First-principles data

Crystal & Space group & Theory & Result \\
\hline
Ca$_{2}$YAu$_{2}$ & P4/mbm & r2SCAN meta-GGA & colour CIELAB (L*) 84; colour CIELAB (a*) 1; colour CIELAB (b*) 3; colour CIELAB (C*) 3 \\
Ca$_{2}$Pt$_{7}$AlSi$_{3}$ & I-4m2 & r2SCAN meta-GGA & elastic constant (C11) 226 GPa; elastic constant (C12) 119 GPa; elastic constant (C13) 125 GPa; elastic constant (C33) 224 GPa; elastic constant (C44) 56.4 GPa; elastic constant (C66) 76.1 GPa \\
LaCoAl4 & Cmcm & r2SCAN meta-GGA & resistivity times mean free path along worst axis 45.0 ×10⁻¹⁶ Ω m² \\
Ca2Ru2Zn & Immm & r2SCAN meta-GGA & volume 21 Å³/atom \\